Calculated properties

We ran PBEsol on P diffusion along the coincidence interface of Cu(111) with Si-terminated 3C-SiC(111) (matched at 13:9 surface cells, rotated by 13.9°, SiC strained by -1.4% and -1.4%) (remark: the same calculation in r2SCAN missed its lab check; an idealized interface) and found that its ΔE_sub of P relative to the most stable P state there is 0.00 eV, its energy of the P_Cu–V_Cu pair relative to the most stable P state there is 0.94 eV and its relative energy of the P interstitial or interstitialcy, referenced to the most stable P state there is 2.07 eV.